Calculated properties

Formula & Space group & System & Method & Remark & Result & measured \\
\hline
platinum monoxide (PtO) & P4₂/mmc & (101) surface plane, slab thickness = 10.7 Å & PET-OMat-S (machine-learned potential) & - & surface energy 0.83 J/m² & - \\
Ge2Si5 & R3m & Al substituting for Si (site 4 of 10), 1 in 30 & PET-OMat-S (machine-learned potential) & - & substitution energy 0.46 eV & - \\
NiCoSi₄ & P4/mmm & Ni-site Cu, site fraction 1/4 & GGA-PBE & - & lattice parameter along the a axis 3.826 Å; c lattice constant 5.392 Å; doped-site bond distance d_avg, averaged over the 8 nearest neighbours 2.398 Å; lattice volume change on a per-atom basis 1.235 % & - \\
chalcopyrite magnesium silicon arsenide & - & (110) surface plane, slab thickness = 8.4 Å & r²SCAN & - & electron affinity χ 4.33 eV & - \\
PbSn₃Te₄ & Pm3̄m & neutral Sn on the Te site (next to 2 Pb and 4 Sn), 32-site supercell & r²SCAN & - & avg. 1NN radial relaxation around the defect (+ outward, − inward) -0.101 Å; maximum displacement of a host atom from its unrelaxed position 0.113 Å & - \\
indium bismuthide (InBi) & - & (100)-oriented film, roughly 12 Å in thickness, outermost Bi sites occupied by Sb & GGA-PBE & - & electronic density of states near the Fermi level (within about 0.2 eV) 0.436 states/eV per atom & - \\
α-arsenic & - & freestanding sheet, 2 layers thick & rev-vdW-DF2 & - & electron affinity χ 4.34 eV & - \\
iron chromium sulfide (FeCr₂S₄) & I4₁/amd & Cr-site Co, site fraction 1/8 & GGA-PBEsol & - & electronic density of states near the Fermi level (within about 0.4 eV) 0.565 states/eV per atom; spin polarisation near the Fermi level 66.14 %; total magnetic moment per cell 5.394 Bohr magnetons; maximum atom-resolved spin moment 2.628 Bohr magnetons & - \\
Ti₃CN₂ & P3̄m1 & neutral Ti vacancy (next to 6 N), 24-site supercell & GGA-PBEsol & - & avg. 1NN radial relaxation around the defect (+ outward, − inward) 0.073 Å; maximum displacement of a host atom from its unrelaxed position 0.073 Å & - \\
NbWTe4 & P-6m2 & Al substituting for Nb, 1 in 4 & PET-MAD-S 1.6 (machine-learned potential) & doubtful: it includes the strain energy of another functional's geometry & substitution energy 1.72 eV & - \\
ordered In₀.₅Ga₀.₅Se & - & In-site Pb in a sheet, site fraction 1/9 & GGA-PBEsol & - & lattice parameter along the a axis 3.886 Å; z_max − z_min of the atomic positions 5.230 Å; doped-site bond distance d_avg, averaged over the 4 nearest neighbours 2.774 Å; change in the in-plane area per atom 1.130 % & - \\
3C-silicon carbide & - & - & HSE & - & calculated E_gap 2.24 eV & band gap 2.2 eV (β (cubic, diamond-type)) \\
ordered AlP₀.₅As₀.₅ & R3m & (112̄0) surface plane, slab thickness = 17.8 Å & revPBE & - & electron affinity χ 4.37 eV & - \\
cristobalite-like boron phosphate & - & neutral Li interstitial, 30-atom supercell, elemental reference states & GGA-PBEsol & - & formation energy E_f 2.30 eV & - \\
atokite (SnPd₃) & - & (111) surface plane, slab thickness = 9.3 Å & GGA-PBE & - & surface energy 1.13 J/m² & - \\
cesium hexaiodostannate (Cs₂SnI₆) & Fm3̄m & (111) surface plane, slab thickness = 13.9 Å & PBE+D3 & - & electron affinity χ 5.32 eV & - \\